* Ni12CaP6 [R-3m]: r²SCAN principal EFG component Vzz at the Ca site -0.58 ×10²¹ V/m², asymmetry parameter of the electric field gradient at Ca 0.00, magnitude of e²qQ/h at the Ca site 0.569 MHz, highest zero-field quadrupole resonance frequency of the Ca nuclei 0.122 MHz, principal EFG component Vzz at the P site 1.07 ×10²¹ V/m², asymmetry parameter of the electric field gradient at P 0.00
* BaCa4Mg [Pmma]: r²SCAN principal EFG component Vzz at the Mg site 0.70 ×10²¹ V/m², asymmetry parameter of the electric field gradient at Mg 0.67, magnitude of e²qQ/h at the Mg site 3.36 MHz, highest zero-field quadrupole resonance frequency of the Mg nuclei 0.939 MHz
* Zn2(O2)F4 [C2/m]: r2SCAN+rVV10 principal EFG component Vzz at the Zn site 4.06 ×10²¹ V/m², asymmetry parameter of the electric field gradient at Zn 0.02, magnitude of e²qQ/h at the Zn site 12.0 MHz, highest zero-field quadrupole resonance frequency of the Zn nuclei 3.59 MHz, principal EFG component Vzz at the O site 14.3 ×10²¹ V/m², asymmetry parameter of the electric field gradient at O 0.02
* SnCsBrCl2 [I4/mcm]: r2SCAN+rVV10 principal EFG component Vzz at the Br site 21.8 ×10²¹ V/m², asymmetry parameter of the electric field gradient at Br 0.00, magnitude of e²qQ/h at the Br site 163 MHz, highest zero-field quadrupole resonance frequency of the Br nuclei 81.5 MHz, principal EFG component Vzz at the Cl site 9.61 ×10²¹ V/m², asymmetry parameter of the electric field gradient at Cl 0.05